Simulation summary

* Ac$_{2}$HInS$_{5}$ [Cmc2$_{1}$]: r2SCAN meta-GGA electrons per atom (filled shells, H 1s) 0.5, band centre from the valence band top (filled shells, H 1s) -5.21 eV, electrons per atom (filled shells, S 3p) 4.6, band centre from the valence band top (filled shells, S 3p) -1.93 eV
* C$_{6}$H$_{4}$BrNO$_{3}$ [P2$_{1}$/c]: r²SCAN+rVV10 electrons per atom (filled shells, N 2p) 1.9, band centre from the valence band top (filled shells, N 2p) -8.03 eV, electrons per atom (filled shells, Br 4p) 4.9, band centre from the valence band top (filled shells, Br 4p) -3.19 eV
* Ta5W4 [I4/mmm]: r2SCAN meta-GGA electrons per atom (filled shells, Ta 5d) 4.0, band centre from the Fermi level (filled shells, Ta 5d) -2.04 eV, electrons per atom (filled shells, W 5d) 5.0, band centre from the Fermi level (filled shells, W 5d) -2.16 eV
* AuCs$_{2}$CuF$_{8}$ [Immm]: r²SCAN+U electrons per atom (filled shells, Cs 5p) 6.0, band centre from the valence band top (filled shells, Cs 5p) -4.79 eV, electrons per atom (filled shells, Cu 3d) 8.9, band centre from the valence band top (filled shells, Cu 3d) -3.83 eV, electrons per atom (filled shells, Au 5d) 8.6, band centre from the valence band top (filled shells, Au 5d) -2.50 eV
* KAs4O6Br [P6/mmm]: r²SCAN+rVV10 electrons per atom (filled shells, K 3p) 6.0, band centre from the valence band top (filled shells, K 3p) -12.05 eV, electrons per atom (filled shells, As 4s) 1.4, band centre from the valence band top (filled shells, As 4s) -7.42 eV, electrons per atom (filled shells, As 4p) 1.7, band centre from the valence band top (filled shells, As 4p) -4.46 eV
* Ga$_{2}$Rh$_{4}$Y [Pnma]: r2SCAN meta-GGA electrons per atom (filled shells, Y 4d) 1.9, band centre from the Fermi level (filled shells, Y 4d) -2.74 eV, electrons per atom (filled shells, Rh 4d) 8.4, band centre from the Fermi level (filled shells, Rh 4d) -2.28 eV, electrons per atom (filled shells, Ga 4s) 1.1, band centre from the Fermi level (filled shells, Ga 4s) -7.17 eV
* K$_{2}$BaCu(NO$_{2}$)$_{6}$ (potassium barium hexanitrocuprate(II)) [Fmmm]: r²SCAN+U electrons per atom (filled shells, K 3p) 6.0, band centre from the valence band top (filled shells, K 3p) -13.44 eV, electrons per atom (filled shells, Ba 5p) 6.0, band centre from the valence band top (filled shells, Ba 5p) -11.35 eV, electrons per atom (filled shells, Cu 3d) 9.3, band centre from the valence band top (filled shells, Cu 3d) -3.96 eV
* Au$_{2}$BaSn$_{2}$ [P4/nmm]: r2SCAN meta-GGA electrons per atom (filled shells, Ba 5p) 6.0, band centre from the Fermi level (filled shells, Ba 5p) -13.69 eV, electrons per atom (filled shells, Au 5d) 9.7, band centre from the Fermi level (filled shells, Au 5d) -4.82 eV, electrons per atom (filled shells, Sn 5s) 1.7, band centre from the Fermi level (filled shells, Sn 5s) -7.24 eV
* Ga$_{3}$NiY$_{2}$ [Pmm2]: r2SCAN meta-GGA electrons per atom (filled shells, Y 4d) 2.1, band centre from the Fermi level (filled shells, Y 4d) -2.35 eV, electrons per atom (filled shells, Ni 3d) 8.9, band centre from the Fermi level (filled shells, Ni 3d) -1.77 eV, electrons per atom (filled shells, Ga 4s) 1.1, band centre from the Fermi level (filled shells, Ga 4s) -6.82 eV
* AsIrOY [P4/nmm]: r2SCAN meta-GGA electrons per atom (filled shells, As 4p) 3.5, band centre from the Fermi level (filled shells, As 4p) -5.23 eV, electrons per atom (filled shells, O 2p) 4.9, band centre from the Fermi level (filled shells, O 2p) -5.06 eV
* IrLa$_{2}$Sn [P2$_{1}$/m]: r2SCAN meta-GGA electrons per atom (filled shells, La 5d) 2.1, band centre from the Fermi level (filled shells, La 5d) -2.09 eV, electrons per atom (filled shells, La 4f) 0.2, band centre from the Fermi level (filled shells, La 4f) -1.67 eV, electrons per atom (filled shells, Ir 5d) 8.0, band centre from the Fermi level (filled shells, Ir 5d) -2.47 eV
* Ni3FeSn2(PO4)6 [R3]: r²SCAN+U electrons per atom (filled shells, Ni 3d) 8.1, band centre from the Fermi level (filled shells, Ni 3d) -2.54 eV, electrons per atom (filled shells, Fe 3d) 5.6, band centre from the Fermi level (filled shells, Fe 3d) -5.99 eV, electrons per atom (filled shells, Sn 5s) 0.7, band centre from the Fermi level (filled shells, Sn 5s) -8.44 eV
* GeS$_{4}$Sc$_{6}$ [Cmcm]: r2SCAN meta-GGA electrons per atom (filled shells, Sc 3d) 2.0, band centre from the Fermi level (filled shells, Sc 3d) -2.85 eV, electrons per atom (filled shells, Ge 4s) 1.4, band centre from the Fermi level (filled shells, Ge 4s) -8.74 eV, electrons per atom (filled shells, Ge 4p) 3.5, band centre from the Fermi level (filled shells, Ge 4p) -2.43 eV
* Pd$_{8}$Se [P$\bar{6}$2m]: r2SCAN meta-GGA electrons per atom (filled shells, Pd 4d) 9.3, band centre from the Fermi level (filled shells, Pd 4d) -2.41 eV, electrons per atom (filled shells, Se 4p) 4.0, band centre from the Fermi level (filled shells, Se 4p) -5.72 eV
* BaRh$_{5}$Sb$_{3}$ [Cmcm]: r2SCAN meta-GGA electrons per atom (filled shells, Ba 5p) 6.0, band centre from the Fermi level (filled shells, Ba 5p) -13.67 eV, electrons per atom (filled shells, Rh 4d) 8.5, band centre from the Fermi level (filled shells, Rh 4d) -2.37 eV, electrons per atom (filled shells, Sb 5s) 1.5, band centre from the Fermi level (filled shells, Sb 5s) -10.24 eV
* Au$_{2}$CsRbTe$_{4}$Zr [P2]: r²SCAN+rVV10 electrons per atom (filled shells, Zr 4d) 3.0, band centre from the valence band top (filled shells, Zr 4d) -2.19 eV, electrons per atom (filled shells, Te 5s) 1.8, band centre from the valence band top (filled shells, Te 5s) -11.01 eV, electrons per atom (filled shells, Te 5p) 4.7, band centre from the valence band top (filled shells, Te 5p) -2.35 eV
* CaCuO$_{12}$P$_{4}$ [C2/c]: r²SCAN+U electrons per atom (filled shells, Cu 3d) 9.1, band centre from the valence band top (filled shells, Cu 3d) -3.04 eV, electrons per atom (filled shells, P 3p) 1.1, band centre from the valence band top (filled shells, P 3p) -5.84 eV, electrons per atom (filled shells, O 2p) 5.0, band centre from the valence band top (filled shells, O 2p) -3.04 eV
* CuIr$_{2}$ [P$\bar{3}$m1]: r2SCAN meta-GGA electrons per atom (filled shells, Ir 5d) 7.9, band centre from the Fermi level (filled shells, Ir 5d) -3.75 eV, electrons per atom (filled shells, Cu 3d) 9.7, band centre from the Fermi level (filled shells, Cu 3d) -2.90 eV
* Al$_{3}$SnSr$_{2}$ [R$\bar{3}$m]: r2SCAN meta-GGA electrons per atom (filled shells, Al 3p) 2.4, band centre from the Fermi level (filled shells, Al 3p) -2.72 eV, electrons per atom (filled shells, Sn 5s) 1.5, band centre from the Fermi level (filled shells, Sn 5s) -7.25 eV, electrons per atom (filled shells, Sn 5p) 3.3, band centre from the Fermi level (filled shells, Sn 5p) -2.51 eV
* CeTe [Pm-3m]: r²SCAN+rVV10 electrons per atom (filled shells, Ce 5d) 2.2, electrons per atom (filled shells, Ce 4f) 1.2, band centre from the Fermi level (filled shells, Ce 4f) -0.81 eV, electrons per atom (filled shells, Te 5s) 1.6, band centre from the Fermi level (filled shells, Te 5s) -11.93 eV, electrons per atom (filled shells, Te 5p) 4.4
* HfZr2Fe2Pd2As4 [Pm]: r2SCAN meta-GGA electrons per atom (filled shells, Hf 5d) 3.0, band centre from the Fermi level (filled shells, Hf 5d) -3.14 eV, electrons per atom (filled shells, Zr 4d) 3.1, band centre from the Fermi level (filled shells, Zr 4d) -2.93 eV, electrons per atom (filled shells, Fe 3d) 6.8, band centre from the Fermi level (filled shells, Fe 3d) -2.74 eV
* Ge$_{2}$La$_{3}$NiSn$_{3}$ [P$\bar{6}$2m]: r2SCAN meta-GGA electrons per atom (filled shells, La 5d) 2.2, band centre from the Fermi level (filled shells, La 5d) -2.51 eV, electrons per atom (filled shells, La 4f) 0.2, band centre from the Fermi level (filled shells, La 4f) -1.66 eV, electrons per atom (filled shells, Ni 3d) 8.9, band centre from the Fermi level (filled shells, Ni 3d) -1.78 eV
* Bi$_{2}$CsRb$_{2}$Tl [Ibam]: r²SCAN+rVV10 electrons per atom (filled shells, Tl 6p) 1.8, electrons per atom (filled shells, Bi 6s) 1.8, band centre from the valence band top (filled shells, Bi 6s) -9.82 eV, electrons per atom (filled shells, Bi 6p) 4.1, band centre from the valence band top (filled shells, Bi 6p) -0.91 eV
* Cu$_{2}$MgRh [P4/mmm]: r2SCAN meta-GGA electrons per atom (filled shells, Rh 4d) 8.8, band centre from the Fermi level (filled shells, Rh 4d) -2.04 eV, electrons per atom (filled shells, Cu 3d) 9.8, band centre from the Fermi level (filled shells, Cu 3d) -2.67 eV
* AgGe$_{3}$La$_{2}$Pt$_{4}$ [P$\bar{4}$m2]: r2SCAN meta-GGA electrons per atom (filled shells, La 5d) 2.0, band centre from the Fermi level (filled shells, La 5d) -2.82 eV, electrons per atom (filled shells, La 4f) 0.2, band centre from the Fermi level (filled shells, La 4f) -2.17 eV, electrons per atom (filled shells, Pt 5d) 9.0, band centre from the Fermi level (filled shells, Pt 5d) -3.61 eV
* Ca$_{2}$Ir$_{2}$P [C2/c]: r2SCAN meta-GGA electrons per atom (filled shells, Ir 5d) 8.3, band centre from the Fermi level (filled shells, Ir 5d) -2.74 eV, electrons per atom (filled shells, P 3p) 3.7, band centre from the Fermi level (filled shells, P 3p) -4.95 eV
* ScSnTi$_{2}$ [Cmcm]: r2SCAN meta-GGA electrons per atom (filled shells, Sc 3d) 1.8, band centre from the Fermi level (filled shells, Sc 3d) -1.62 eV, electrons per atom (filled shells, Ti 3d) 2.9, band centre from the Fermi level (filled shells, Ti 3d) -1.30 eV, electrons per atom (filled shells, Sn 5s) 1.4, band centre from the Fermi level (filled shells, Sn 5s) -7.82 eV
* GaGdRh$_{2}$Y [Imm2]: r2SCAN meta-GGA electrons per atom (filled shells, Gd 5d) 2.0, band centre from the Fermi level (filled shells, Gd 5d) -2.46 eV, electrons per atom (filled shells, Gd 4f) 7.1, band centre from the Fermi level (filled shells, Gd 4f) -5.19 eV, electrons per atom (filled shells, Y 4d) 1.9, band centre from the Fermi level (filled shells, Y 4d) -2.42 eV
* LaAuSb2 [P4/nmm]: r²SCAN+rVV10 electrons per atom (filled shells, Sb 5s) 1.6, band centre from the Fermi level (filled shells, Sb 5s) -9.27 eV, electrons per atom (filled shells, Sb 5p) 3.4, band centre from the Fermi level (filled shells, Sb 5p) -2.70 eV
* GaLa$_{2}$Pt$_{2}$ [Cmmm]: r2SCAN meta-GGA electrons per atom (filled shells, Ga 4s) 1.3, band centre from the Fermi level (filled shells, Ga 4s) -6.21 eV, electrons per atom (filled shells, Ga 4p) 2.0, band centre from the Fermi level (filled shells, Ga 4p) -1.92 eV
* La$_{2}$O$_{5}$PtSr [P4/mbm]: r2SCAN meta-GGA electrons per atom (filled shells, La 5d) 1.2, band centre from the valence band top (filled shells, La 5d) -3.45 eV, electrons per atom (filled shells, La 4f) 0.3, band centre from the valence band top (filled shells, La 4f) -2.39 eV, electrons per atom (filled shells, Pt 5d) 8.2, band centre from the valence band top (filled shells, Pt 5d) -2.62 eV
* C$_{13}$H$_{18}$ClNO$_{2}$ [P$\bar{1}$]: r²SCAN+rVV10 electrons per atom (filled shells, C 2p) 2.8, band centre from the valence band top (filled shells, C 2p) -4.65 eV, electrons per atom (filled shells, H 1s) 0.7, band centre from the valence band top (filled shells, H 1s) -5.35 eV, electrons per atom (filled shells, O 2p) 4.7, band centre from the valence band top (filled shells, O 2p) -2.36 eV